amorphous HfO2 on amorphous In2O3, O atom (bonded to 1 Al at 1.82 Å and 2 In at 2.09 to 2.28 Å; bonded to the added Al; 3.2 Å into the amorphous In2O3 from the interface) at Al on In's site with added H (charge +3; 4.1 Å into the amorphous In2O3 from the interface) in a stack / HSE06 ΔSCF (remark: atoms' shifts narrowly missed their lab check; one small model of the interface; includes a wider rearrangement of the stack) / core-level shift (CLS) of O 1s from its mean binding energy inside the pristine (defect-free) amorphous In<sub>2</sub>O<sub>3</sub> 0.26 eV
wurtzite aluminum nitride, S-S pair (S<sub>N</sub>–S<sub>N</sub>), ground-state structure at each charge state q / DFT-r2SCAN (remark: not checked against measurements) / P<sub>min</sub> (q = 0), lowest principal value of the elastic dipole tensor P<sub>ij</sub> (P > 0 for expansion) 31.8 eV / intermediate eigenvalue of the elastic dipole tensor in charge state 0 (positive for lattice expansion) 37.5 eV / maximum eigenvalue of the elastic dipole tensor P<sub>ij</sub> for q = 0 (positive = expansive) 42.2 eV
tungsten disilicide (I4/mmm, #139), W–Si vacancy pair / DFT-r2SCAN (remark: not checked against measurements; a lower path may exist; uses lower magnetic states in which it wasn't relaxed) / activation volume of migration along the c axis 1.7 Å³ / unstable-mode frequency (magnitude) at the saddle point for diffusion along [001] 4.4 THz
the reaction Si2H6* → 2 SiH3* on Mo(110) precovered with 2.3 (Cp) per nm², 1.75 nm² cell / rev-vdW-DF2 (remark: this method missed its lab check on clean surfaces' barriers; the path may rise further; only an estimate, as no saddle converged; the top lies below the separated reactants or products) / reverse barrier height, E<sub>b</sub>,rev, from products at infinite separation on the surface 4.18 eV
Si(100)-(2×1), with one H on each dimer atom, band of the antisymmetric C-H stretch of CH2 bonded to C and N (3 modes per cell) at the reacting site after the step Si-H* + Hf(NEt2)4 → Si-Hf(NEt2)3* + HNEt2, 1.2 nm² cell / DFT-PBEsol (remark: not checked against measurements; the product may have lower forms) / IR band intensity per simulation cell (electric field along the surface normal) 19 km/mol
a-In–Ga–Zn–O with cation ratio In:Ga:Zn = 2:1:3, O atom (bonded to 1 Ga and 3 Zn at 1.86 to 2.16 Å), defect-free quenched configuration #6 / HSE06 on r²SCAN geometries (remark: such values missed their lab check; a learned potential made the glass; the sign means little, as η is near 1) / ¹⁷O quadrupole coupling constant (C_Q) -3.64 MHz
bixbyite In2O3 (Ia-3), C on O's site next to Ga on In's site, charge +4, C1 symmetry, local vibrational mode: the 3rd highest of 3 found about its light atoms, mainly a stretch of Ga-C / HSE06 at r²SCAN's lattice (remark: its lab check passed, but had no case like this; the defect has a further local mode, which wasn't calculated) / wave number within the harmonic approximation 818 cm^-1
adsorbed cyclic CH<sub>2</sub>CH<sub>2</sub>CH<sub>2</sub>CH<sub>2</sub>CH<sub>2</sub>CH on the RuAl(110) surface exposing both Al and Ru / rev-vdW-DF2 (remark: this method missed its lab check) / formation energy relative to CH<sub>4</sub>(g) and H<sub>2</sub>(g) 3.82 eV
Si-H cleavage, SiH(GeH<sub>3</sub>)<sub>2</sub>-H cluster for SiGe, HF<sub>2</sub>⁻ with NH<sub>4</sub>⁺, aqueous, microsolvated by 3 additional H2O, c(preassociated etchant) = 1 mol/L, associative path / ωB97M-V/C-PCM//B3LYP-D4 (remark: this method missed its lab check) / ΔG‡ at 25 °C (maximum rise in G from the reactants or any prior minimum) 90.6 kJ/mol / common logarithm of the transition-state theory (TST) rate per bond per second with 1 molar pre-associated etchant at 25 °C -3.1
beta-Ga2O3 (C2/m), Ca on Ga's site next to Cl on O's site, charge +2, spin 1, on the Ga site with 4 O at a mean 1.84 Å and the O site with 3 Ga at a mean 1.91 Å, about C1 symmetry, nucleus: Ca with 6 O at 2.11 to 2.58 Å and 1 Cl at 2.60 Å, part of the defect, 2.18 Å from the atom with the most spin / DD-PBE0 on HSE06 geometries / ⁴³Ca quadrupolar coupling constant C<sub>Q</sub> -3.71 MHz / N↑ − N↓ in the atom's Voronoi cell 0.010 electrons
amorphous InGaZnO4 with 6.9 OH per nm², band of the Ga-O stretch of O bonded to Ga and Si (mixed with the antisymmetric Si-Cl stretch of Cl bonded to Si; Si-Cl stretch of Cl bonded to Si; one mode per cell) at the reacting site after the step O-H* + Si2Cl6 → O-Si(SiCl3)Cl2* + HCl (SiCl3 = trichlorosilyl), 1.2 nm² cell / r²SCAN+rVV10 (remark: one small patch, and a learned potential made the glass; the product may have lower forms) / bond length averaged over the stretching bonds 1.814 angstrom / axial component of the bond's Cartesian interatomic force constant 15.3 eV/Å² / relative weight of the specified vibration in the band 32 %
amorphous In-Ga oxide (In:Ga = 2:1), O atom (neighbours In at 2.00 Å (which has 5 O), In at 2.09 Å (5 O), In at 2.13 Å (6 O)), defect-free, quenched sample 7, 1 eV broadening, energy scale calibrated to ZnO's measured peak / LAK with a full core hole on r²SCAN geometries (remark: not checked against measurements; a learned potential made the glass) / cross section at the 1st of 2 maxima in the O K-edge NEXAFS spectrum 0.95 Mb / X-ray absorption cross-section σ at the 2nd of 2 O K-edge peaks 0.74 Mb